Within MACE-MPA-0 (machine-learned potential), HfZr2Ru3 in P4/mmm (-3% uniaxial strain along [001]) is found to have an energy relative to the unstrained cell of 14.54 meV/atom and a uniaxial stress, positive in tension of -9.098 GPa.
AgRhSe2 in R-3m was studied in PET-OMAD-S (machine-learned potential), where its lowest optical phonon at the zone centre (negative if imaginary) equals 46.41 cm⁻¹.
Ir2NiCoAl4 in Cmmm was studied in vdW-DF2, where its density of states within about 0.2 eV of the Fermi level equals 0.467 states/eV per atom.
BaBO3 in P1 (3 GPa) was studied in evGW0@r2SCAN, where its calculated band gap equals 5.82 eV.